Calculated properties

Calculations on Co2Si (P63/mmc) (at 16 GPa) with AM05 yield a density of states within about 0.2 eV of the Fermi level of 0.825 states/eV per atom.

Calculations on B2 CuTi with PBE yield a density of states within about 0.2 eV of the Fermi level of 1.923 states/eV per atom and a mean Fermi velocity of 1.930 10⁵ m/s.

Calculations on Fe2O3 (R-3c) with WC yield a density of states within about 0.2 eV of the Fermi level of 0.763 states/eV per atom, a spin polarisation near the Fermi level of -99.69 % and a largest spin moment on one atom of 0.908 μB. In experiments on Fe2O3 (hematite, R-3c), the ordered moment is 4.9 μB (for Fe, bulk).

With PBEsol, we obtain for Hf2NbN3 (P-3m1) a density of states within about 0.2 eV of the Fermi level of 0.337 states/eV per atom.